rhombohedral Pb₃As₂ (R-3m, #166) | r2SCAN | √⟨v_F²⟩: 6.62 10⁵ m/s | a-axis plasma energy ħω_p: 2.47 eV | plasma frequency along the b axis: 2.47 eV | plasma frequency for light polarized along c: 2.51 eV | r2SCAN mean in-plane plasma frequency ω_p,∥: 2.47 eV